First-principles data

Formula & Space group & System & Theory & Remark & Static ε$_{r}$ \\
\hline
Sn2GeSiO8 & Cmm2 & - & PBEsol & - & 14.8 \\
rhombohedral Sc$_{3}$Se$_{2}$SF$_{3}$ & #155 & - & PBEsol & doubtful & 31.2 \\
triclinic ScBi$_{2}$SbS$_{6}$ & #1 & - & PBEsol & - & 34.7 \\
MgHgS2 & Pmc21 & - & PBEsol & doubtful & 11.3 \\
tetragonal RbKMgCl$_{4}$ & #107 & - & r2SCAN & - & 8.0 \\
monoclinic YScAl$_{2}$N$_{4}$ & #12 & +1.2% biaxial strain in the (010) plane & r2SCAN & - & 34.5 \\
CdPbF6 & R-3 & on the lattice of ZnPbF6 & PBEsol & - & 8.4 \\
rhombohedral KSc$_{2}$NbO$_{6}$ & #146 & - & PBEsol & - & 18.1 \\
rhombohedral LaBiAl$_{2}$O$_{6}$ & #146 & +3% biaxial strain in the (0001) plane, other dimensions held & PBEsol & - & 60.4 \\
rhombohedral CsLi$_{2}$BiBr$_{6}$ & #148 & - & r2SCAN & - & 9.4 \\
CsGaF4 & P4/mmm & - & PBEsol & - & 9.5 \\
rhombohedral Al$_{4}$C$_{3}$ & - & +1.12% shear strain between [1-100] and [0001] & r2SCAN & - & 15.9 \\
TaNO & C2/m & - & r2SCAN & - & 34.4 \\
monoclinic CdZn$_{5}$SSe$_{5}$ & #8 & - & r2SCAN & - & 9.4 \\
tetragonal Be$_{4}$CdTe$_{5}$ & #119 & - & PBEsol & - & 9.6 \\
rhombohedral NaAsTe$_{2}$ & #160 & - & PBEsol & doubtful & 52.1 \\